Calculated properties

HSE06 run on Al2Ir2NiTa3Zn (Amm2) finished: electronic density of states near the Fermi level (within about 0.2 eV) = 0.206 states/eV per atom
LAK run on Ge2Ir3PtSi2 (Amm2) finished: electronic density of states near the Fermi level (within about 0.2 eV) = 0.481 states/eV per atom